First-principles data

indium-doped wurtzite GaN (8.33% of cation sites), (0001) film, 0% epitaxial strain, one Ga44In4N48 SQS supercell; DFT (r2SCAN) (remark: the same calculation in r2SCAN+rVV10 missed its lab check); optical permittivity perpendicular to c 5.54; optical permittivity along c 5.71
adsorbed SiH4 on bare Ru(10-10), coverage 1.09 per nm², reacted: split into SiH (on Ru) and 3 × H (on Ru), 3 Si-H bonds opened; rev-vdW-DF2 (remark: the same calculation in r2SCAN+rVV10 missed its lab check); reactive adsorption energy from the gas (negative if exothermic) -3.80 eV
a-InGaZnO4 (cooling rate 3 K/ps), O atom (bonded to 2 In and 2 Zn; 3.71 Å from the defect) at interstitial H (charge -1; as H on metal; nearest metals In at 1.7 Å, Zn at 2.5 Å, Ga at 2.7 Å, Ga at 2.7 Å and Ga at 3.6 Å); DFT (r2SCAN) (remark: such values missed their lab check; a learned potential made the glass; usually not the lowest form at this charge; includes a lasting rearrangement of the glass); quadrupole coupling C_Q of ¹⁷O -4.57 MHz; field-gradient asymmetry η 0.57
tetragonal ZrO2 (P42/nmc) whose cation sites are 3.12% La and 3.12% Ga and whose O sites are 1.56% vacant for charge compensation, cell and ions relaxed to zero stress, single Zr30LaGaO63 SQS cell; HSE06 on r²SCAN+rVV10 geometries (remark: not checked against measurements); highest filled level relative to the polar Pca21 phase's (aligned at the anions) -0.05 eV; lowest empty level relative to the polar Pca21 phase's (aligned at the anions) 0.52 eV
the reaction N2H4* → NH2NH* + H* on Hf/N-terminated HfN(100); harmonic transition-state theory on optB88-vdW//rev-vdW-DF2 (remark: the same calculation in rev-vdW-DF2 missed its lab check on barriers; the program warned about an electronic state; the barrier may be too low, as DFT didn't follow the whole path); log10 of the forward rate constant in s⁻¹ (200 °C) 6.6; log10 of the forward rate constant in s⁻¹ (300 °C) 7.7; log10 of the forward rate constant in s⁻¹ (400 °C) 8.4; log10 of the backward rate constant in s⁻¹ (300 °C, per site at unit coverages) -2.4
initially bare Mo(110), then modified (added H: 4.8 per nm²), recoil ejection of Mo from the surface, kick along the outward normal to the Mo atom, which has 10 Mo-Mo and 2 Mo-H bonds to the surface and lies 1.10 Å below the highest atom, 0.84 nm² cell at 0 K; RPBE on r²SCAN geometries (remark: the same calculation in r2SCAN missed its lab check on differences between elements' cohesive energies); frozen-atom removal energy (to take neutral Mo far away with every atom frozen) 7.21 eV
gaseous TaF, name: tantalum monofluoride; ωB97M-V//ωB97X-D3(BJ); Ta 6s share of the orbital emptied by vertical ionization 90 %; share of the orbital emptied by vertical ionization that lies outside the free atoms' occupied shells 6 %; root-mean-square radius of the orbital emptied by vertical ionization 1.9 Å
gas-phase ion-pair formation e⁻ + MgMe(NH2) → Mg(NH2)⁺ + CH3⁻ + e⁻; ωB97M-V//ωB97X-D3(BJ) (remark: not checked against measurements); thermochemical threshold energy at 0 K 9.79 eV
amorphous SiO2 with 4.1 Si-CH3 per nm², etch step (*O)2Si(CH3)2 + HCl(g) → (*O)SiCl(CH3)2 + *OH (HCl breaking the Si-O back bond), at the Si that starts bonded to O at 1.64, O at 1.65, C at 1.84 and C at 1.85 Å, whose 1.65 Å bond breaks, 1.45 nm² cell; r²SCAN+rVV10 (remark: not checked against measurements; may include the release of crowding strain; one patch of a glass that a learned potential made; one site of one small amorphous model); reaction energy (from the separated reactants to the product) 0.37 eV
amorphous MoO3 with 4.1 OH/nm² (model of the native oxide on Mo), reaction [C6H6N]* + HfCl4 → Cl* + [C6H6N]HfCl3 at a full inhibitor layer of aniline (bound by aniline + OH* → C6H6N* + H2O; 2.7 per nm²), 10 Pa gas pressure, 1.46 nm² cell; transition-state theory on r²SCAN+rVV10 (remark: not checked against measurements; from a constrained structure, not a true saddle; one patch of a glass that a learned potential made; the products lie above the transition state; with estimated vibrations); log10 of the net rate per site in s⁻¹, ignoring competing reactions (150 °C) -5.9; log10 of the net rate per site in s⁻¹, ignoring competing reactions (250 °C) -4.4; log10 of the net rate per site in s⁻¹, ignoring competing reactions (350 °C) -3.8
oxygen vacancy in amorphous indium–zinc oxide (In:Zn atomic ratio 2:1), site-averaged value; DD-PBE0 (remark: a learned potential made the glass; not checked against measurements; only 7 of 32 sites gave a value; in r2SCAN it would probably ionise first at most sites; a larger cell would probably lower r2SCAN's barrier at most sites); lowest single-hop barrier (charge 0, the vacancy moves) 1.48 eV
the gas-phase reaction Ta(NMe2)5 → Ta(NMe2)4 + NMe2; ωB97M(2)//PBE0-D3(BJ) (remark: not checked against measurements); bond dissociation enthalpy at 298 K 298.1 kJ/mol
amorphous Si3N4 with 4.3 NH2 and 4.3 NH per nm², O atom (in CH3O3S; bonded to S; one of 2 alike) of reacted MeSO3H (split into CH3O3S (on Si) and H (on N)), coverage 0.86 per nm²; PBEsol ΔSCF on r²SCAN+rVV10 geometries (remark: its lab check passed, but had no case like this; one small patch, and a learned potential made the glass; the surface is metastable, as it has a lower form; other products may be lower); core-level O 1s binding energy (from the vacuum level of the adsorbate-free surface, calibrated to one measured line) 536.69 eV
the gas-phase dissociation Sn(OH)3⁻ → Sn(OH)2 + OH⁻; ωB97M-V//ωB97X-D3(BJ) (remark: not checked against measurements); dissociation energy at 0 K 3.06 eV
Sn(NMe2)4 adsorbed on Ir(111), with a quarter layer of O in fcc hollows (2×2), undissociated, 0.98 molecules/nm²; r²SCAN+rVV10 (remark: partly dissociated, with a bond stretched by over 18%); shortest bond from adsorbate Sn to surface Ir 2.67 Å; shortest bond from adsorbate Sn to surface O 2.40 Å; shortest bond from adsorbate N to surface Ir 2.15 Å; largest change in Sn-N bond length on adsorption 0.433 Å; largest change in C-N bond length on adsorption 0.023 Å; largest change in C-H bond length on adsorption -0.017 Å
neutral Pd atom interacting with a neutral La atom in vacuum, lowest state found, referenced to the free atoms; scalar-relativistic r²SCAN (remark: not checked against measurements; r2SCAN's free La atom has a configuration that isn't the lowest in CCSD(T)); interaction energy (1.1 Å apart) 158.9 eV; interaction energy (1.2 Å apart) 96.93 eV; interaction energy (1.3 Å apart) 58.98 eV; interaction energy (1.4 Å apart) 35.37 eV; interaction energy (1.5 Å apart) 20.46 eV; interaction energy (1.6 Å apart) 10.98 eV
yttrium-doped wurtzite Al0.75Sc0.25N (16.7% of cation sites), (0001) film, 0% epitaxial strain, one Al28Sc12Y8N48 SQS supercell; DFT (LDA) (remark: not checked against measurements); static permittivity perpendicular to c (at fixed strain) 10.69; static permittivity along c (at fixed strain) 15.21
Mo3Sb7 (molybdenum antimonide) [Im-3m, no. 229], after r2SCAN structural relaxation; r²SCAN + SOC + Boltzmann transport with a constant mean free path (remark: the same calculation in r2SCAN missed its lab check); ordinary weak-field Hall coefficient at 295 K (negative if electron-like) 0.720 ×10⁻¹⁰ m³/C
PtSn4 [Ccce, no. 68], relaxed using the r2SCAN functional, c the shortest axis and b the longest; hybrid DFT (HSE06); ballistic conductance per area (across the (001) plane) 0.294 ×10¹⁵ S/m²; ballistic conductance per area (across the (100) plane) 0.272 ×10¹⁵ S/m²; ballistic conductance per area (across the (010) plane) 0.278 ×10¹⁵ S/m²; ballistic conductance per area (across the (110) plane) 0.280 ×10¹⁵ S/m²; ballistic conductance per area (across the (101) plane) 0.287 ×10¹⁵ S/m²; ballistic conductance per area (across the (011) plane) 0.306 ×10¹⁵ S/m²
gas-phase reaction GeH3(nPr) → GeH2 + C3H8; PBE0-D3(BJ); magnitude of the transition state's imaginary frequency 1155 cm-1; Ge-H distance in the transition state (breaking bond) 1.532 Å; Ge-C distance in the transition state (breaking bond) 2.330 Å; C-H distance in the transition state (forming bond) 1.669 Å
IrAl [Pm-3m, no. 221], freestanding 0.64 nm thick membrane with (110) surface orientation, made, slab of 3 atomic layers, ordered H adlayer (7.9 atoms/nm²) on the top surface; PBEsol + non-self-consistent spin-orbit coupling on rescaled r²SCAN geometries; density of states at the Fermi level (per atom of the conductor) 0.523 states/(eV atom)
4-layer MoS2 with AbA BcB CbC BcB stacking, stacking sequence read from the bottom up, capital letters denote anions; HSE06 on r²SCAN+rVV10 geometries (remark: not checked against measurements); mean electrostatic potential at layer 2's atoms minus layer 1's (from the bottom) -43.9 mV; mean electrostatic potential at layer 3's atoms minus layer 2's (from the bottom) -1.1 mV; mean electrostatic potential at layer 4's atoms minus layer 3's (from the bottom) -6.5 mV
MgO (magnesium oxide) [Fm-3m, no. 225], Zn_i center, in the energetically most favorable arrangement on its migration route; hybrid DFT (HSE06) (remark: not checked against measurements); relaxation volume (charge +2, Fermi level at the valence band top) 23.9 Å³; relaxation volume (charge +2, Fermi level at the conduction band bottom) 44.6 Å³
gas-phase reaction [InH2(NMe2)]2 → 2 InH2(NMe2); ωB97M(2)//PBE0-D3(BJ) (remark: not checked against measurements); dissociation enthalpy at 298 K 205.5 kJ/mol